Computed values

the titanium iron arsenide TiFeAs in P$\bar{6}$2m, no. 189 was studied in r²SCAN, where its maximum local magnetic moment equals 2.19 μB, its magnetization equals 0.00 T, its absolute value of the spin polarization at E$_{F}$ equals 0.00 % and its min(E$_{non}$-FM) − E$_{FM}$ equals -85 meV per magnetic atom.